First-principles data

Within PBE+D3(BJ), a (100)-oriented Sn3Si2CGe4 surface [Imm2] (slab thickness = 6.0 Å) (remark: doubtful: it includes the strain energy of another functional's geometry) is found to have a surface energy γ of 0.93 J/m2.
Within DFT-PBE, a (110)-oriented MoCrAl surface [I4mm] (slab thickness = 4.3 Å) (remark: doubtful: it includes the strain energy of another functional's geometry) is found to have a surface energy γ of 2.10 J/m2.
The (10-10) surface of CrTaC2 [R-3m] (3.6 Å film) was studied in MACE-MPA-0 (machine-learned potential), where its surface energy γ equals 2.28 J/m2.
a (110)-oriented Sc4InN5 surface [I4/mmm] (slab thickness = 9.1 Å) was studied in revPBE (remark: doubtful: it includes the strain energy of another functional's geometry), where its surface energy γ equals 0.95 J/m2.
Within DFT-r2SCAN, a (110)-oriented double perovskite Ba2ZnMoO6 surface (slab thickness = 5.8 Å) (remark: doubtful: it includes the strain energy of another functional's geometry) is found to have a surface energy γ of 0.85 J/m2.
Within DFT-r2SCAN, the (100) surface of NbWGe2Si2 [C2/m] (4.1 Å film) is found to have a surface energy γ of 1.69 J/m2.
a (110)-oriented RbNaHI surface [P4mm] (slab thickness = 6.1 Å) was studied in AM05, where its surface energy γ equals 0.09 J/m2.
Within DFT-PBE, the (11-20) surface of trigonal BaSi2 [P-3m1] (6.1 Å film) is found to have a surface energy γ of 0.53 J/m2.